Simulation summary

According to RPBE//rev-vdW-DF2, the splitting of adsorbed O₂ into 2 adsorbed oxygen atoms on the ruthenium (0001) surface bearing 2.5 acetylacetonate groups per square nanometer (1.59 nm² cell, acac: acetylacetonate) (remark: the barrier may be far too high, as the top wasn't joined to the reactant; any barrier to entering the layer is left out; no saddle, as the path falls straight to the products; the top lies below the separated reactants or products) has a top of the proposed energy profile, with the gas-phase reactant as the zero of energy of -1.61 eV. According to RPBE//rev-vdW-DF2, the dissociation of adsorbed MoOCl₄ into adsorbed MoOCl₃ and Cl on Mo(111) (remark: it probably has a faster way to split; no saddle, as the path falls straight to the products; a reactant or product has no intact minimum; further bonds break past the saddle) has a top of the proposed energy profile, with the gas-phase reactant as the zero of energy of -4.68 eV.